- Ca₂MgAsSb (Cmc2₁): DFT (r2SCAN) longest distance from Sb to its first shell of neighbours 3.281 Å